Computed values

rVV10 gives ordered In0.5Ga0.5Se0.5Te0.5 (P1, No. 1) a volume of 29.9 Å³/atom.
DFT-r2SCAN gives PdV8 (I4/mmm, No. 139) a density of states within about 0.2 eV of the Fermi level of 1.007 states/eV per atom.